First-principles data

* KAuSe₂O₈ (P1̄, triclinic), in the KAuS₂O₈ lattice: PBE0 photon energy at which the absorption coefficient reaches 10 μm⁻¹ 5.075 eV, optical reflectance for 589 nm light 10.28 %, index of refraction at 589 nm 1.944, 589 nm extinction coefficient 0.000, index of refraction at 193 nm 2.035, 193 nm extinction coefficient 0.642
* Ti₂Sn (P6₃/mmc, hexagonal), biaxial ε_∥ = -2.4%, (101̄0) plane: PET-OMat-S (machine-learned potential) strain energy per atom 14.35 meV atom⁻¹, direction-averaged in-plane stress σ_ip (positive for tension) -5.397 GPa
* Sn₄C₃O (Cmmm, orthorhombic): PBEsol+U N(E) within ~0.2 eV of E_F 0.195 states/eV per atom
* BaCaNH (P63mc), +2.4% uniaxial strain along [0001]: r2SCAN strain energy per atom 1.995 meV atom⁻¹, uniaxial stress σ (positive in tension) 1.607 GPa
* Ba₃Fe₂GeO₉ (P3̄m1, trigonal), in the Ba₃Fe₂SnO₉ lattice: HLE17 magnetic moment per atom 0.61 μ_B/atom
* V₆CrRu (Cmmm, orthorhombic), under 20 GPa pressure: HSE06 N(E) within ~0.2 eV of E_F 0.621 states/eV per atom
* strontium astatide (P3̄m1, trigonal), in the CaAt₂ lattice: HSE06+BSE BSE refractive index at 589 nm 2.360
* Rb₂KCu₃Bi₂ (R3̄m, rhombohedral), in the Rb₂KCu₃Sb₂ lattice: r2SCAN median photon energy of the optical transitions 3.103 eV
* MnFeNi₆ (P4/mmm, tetragonal), under 4 GPa pressure: PBEsol atomic volume 10.5 Å³/atom
* Pt₈Cd (I4/mmm, tetragonal): LDA (VWN) N(E) within ~0.2 eV of E_F 1.099 states/eV per atom
* Mn₁₃Co₂ (C2/m, monoclinic), under 7.5 GPa pressure: r2SCAN (remark: doubtful) N(E) within ~0.4 eV of E_F 0.752 states/eV per atom, electron spin polarization in an energy window around E_F -15.69 %, largest atomic spin magnetic moment 3.633 μB
* Tl5HF4 (C2/m), on the lattice of Cs5HF4: r2SCAN theoretical electronic band gap 2.12 eV